## ordered Hf0.5Zr0.5O2 [#7], Ti_Hf, polar orthorhombic phase, Hf and Zr in alternate (001) planes, charge +1, spin 1/2, about C1 symmetry, nucleus: Hf with 7 O at 2.02 to 2.52 Å, 4.66 Å from the atom with the most spin
r²SCAN on HSE06 geometries results
remark: hardly checked against measurements for such a metal; a lower, rearranged state exists; the isotropic part lacks core polarization
isotropic ¹⁷⁷Hf hyperfine coupling a: -2.91 MHz
axial ¹⁷⁷Hf hyperfine coupling b (A∥ = a + 2b): 0.98 MHz

## m-hafnium(IV) oxide, Si_Hf-V_Hf, charge -3, spin 1/2, about C1 symmetry, nucleus: Hf with 7 O at 2.04 to 2.24 Å, 2.21 Å from the atom with the most spin
DD-PBE0 on HSE06 geometries results
remark: the isotropic part lacks core polarization
isotropic ¹⁷⁷Hf hyperfine coupling a: -17.7 MHz
axial ¹⁷⁷Hf hyperfine coupling b (A∥ = a + 2b): -0.64 MHz